formula & system & method & remark & bond dissociation energy at 0 K [eV] \\
\hline
unimolecular decomposition of SbOCl$_{3}$(g) to SbCl$_{3}$(g) and O(g) & - & r2SCAN-D4//ωB97X-D3(BJ) & not checked against measurements & 2.39 \\
gas-phase dissociation HfPh(OMe)3 → Hf(OMe)3 + Ph & - & ωB97M-V//ωB97X-D3(BJ) & not checked against measurements & 3.90 \\
gas-phase dissociation ZnCl(acac) → ZnCl + acac & acac: acetylacetonato & ωB97M-V//ωB97X-D3(BJ) & not checked against measurements & 4.13 \\
unimolecular decomposition of NSi$_{2}$H$_{6}$(g) to SiH$_{3}$NSiH$_{2}$(g) and H(g) & parent molecule: disilylaminyl radical & B2GP-PLYP-D3(BJ)//ωB97X-D3(BJ) & not checked against measurements & 1.60 \\
gas-phase dissociation SnCl2(OMe) → SnCl(OMe) + Cl & - & ωB97M-V//ωB97X-D3(BJ) & not checked against measurements & 1.79 \\
unimolecular decomposition of InHBr(g) to InH(g) and Br(g) & - & r2SCAN-D4//ωB97X-D3(BJ) & not checked against measurements & 2.46 \\
the gas-phase dissociation Cd(OH) → Cd + OH & - & r2SCAN-D4//ωB97X-D3(BJ) & not checked against measurements & 1.50 \\
the gas-phase dissociation MoO2Cl(NEt2) → MoO2Cl + NEt2 & - & PBE0-D3(BJ)//ωB97X-D3(BJ) & not checked against measurements & 3.62 \\